Computed values

ZrTa₃C₄ (#166), double counting: fixed, bands: r2scan, kelvin: 600 | r2SCAN+DMFT at 600 K with a fixed double counting, paramagnetic | DMFT spectral gap in the paramagnetic state: 0.0 eV | DFT+DMFT mass enhancement factor: 1.03 | DMFT electronic specific heat coefficient per formula unit: 5.1 mJ/(mol K²) | largest long-time local moment (z component, paramagnetic DMFT): 0.07 Bohr magnetons | maximum instantaneous local moment along a single axis (DMFT): 1.60 Bohr magnetons
Ti5Ge2Sb2 (Cmce) | r2SCAN+DMFT at 600 K with a fixed double counting, paramagnetic | DMFT spectral gap in the paramagnetic state: 0.0 eV | DFT+DMFT mass enhancement factor: 1.24 | DMFT electronic specific heat coefficient per formula unit: 14.3 mJ/(mol K²) | maximum instantaneous local moment along a single axis (DMFT): 1.64 Bohr magnetons | largest long-time local moment (z component, paramagnetic DMFT): 0.17 Bohr magnetons
Mn₂RuSi (#216) | r2SCAN+DMFT at 600 K with a fixed double counting, paramagnetic | DMFT spectral gap in the paramagnetic state: 0.0 eV | maximum instantaneous local moment along a single axis (DMFT): 3.00 Bohr magnetons | long-time μ_loc (DMFT): 2.64 Bohr magnetons
Ta₂V₂C₃ (#12) | r2SCAN+DMFT at 600 K with a fixed double counting, paramagnetic | DMFT spectral gap in the paramagnetic state: 0.0 eV | DFT+DMFT mass enhancement factor: 1.16 | DMFT electronic specific heat coefficient per formula unit: 9.3 mJ/(mol K²) | maximum instantaneous local moment along a single axis (DMFT): 1.74 Bohr magnetons | largest long-time local moment (z component, paramagnetic DMFT): 0.13 Bohr magnetons
FeCo₂Sn₃ (#51) | r2SCAN+DMFT at 600 K with a fixed double counting, paramagnetic | DMFT spectral gap in the paramagnetic state: 0.0 eV | maximum instantaneous local moment along a single axis (DMFT): 2.13 Bohr magnetons | largest long-time local moment (z component, paramagnetic DMFT): 1.45 Bohr magnetons
Mn₃SnC (#221) | PBEsol+DMFT at 600 K with a fixed double counting, paramagnetic | DMFT spectral gap in the paramagnetic state: 0.0 eV | maximum instantaneous local moment along a single axis (DMFT): 3.09 Bohr magnetons | largest long-time local moment (z component, paramagnetic DMFT): 2.70 Bohr magnetons
C14 Nb₂Co₃Si | PBEsol+DMFT at 600 K with a fixed double counting, paramagnetic | DMFT spectral gap in the paramagnetic state: 0.0 eV | DFT+DMFT mass enhancement factor: 1.27 | DMFT electronic specific heat coefficient per formula unit: 19.4 mJ/(mol K²) | maximum instantaneous local moment along a single axis (DMFT): 1.73 Bohr magnetons | largest long-time local moment (z component, paramagnetic DMFT): 0.20 Bohr magnetons
Ti3V2Ge3 (P63/mcm) | r2SCAN+DMFT at 600 K with a fixed double counting, paramagnetic | DMFT spectral gap in the paramagnetic state: 0.0 eV | DFT+DMFT mass enhancement factor: 1.25 | DMFT electronic specific heat coefficient per formula unit: 18.6 mJ/(mol K²) | maximum instantaneous local moment along a single axis (DMFT): 1.82 Bohr magnetons | largest long-time local moment (z component, paramagnetic DMFT): 0.21 Bohr magnetons